| formula | space group | theory | result |
|---|---|---|---|
| Pt5Ni4Co | P4/mmm | PBEsol+DMFT | max. long-lived d moment (PM state) 1.226 μB; largest instantaneous d-electron local moment 1.774 μB; quasiparticle mass enhancement 1.919 |
| Al4As3Ga4Sb5 | P3m1, #156 | DFT-r2SCAN | calculated density 4.736 g cm⁻³; mean nearest-neighbour (NN) spacing 2.560 Å; lattice parameter a 4.215 Å; unit-cell parameter c 27.81 Å; average distance from the Sb site to its 4 nearest neighbors 2.630 Å |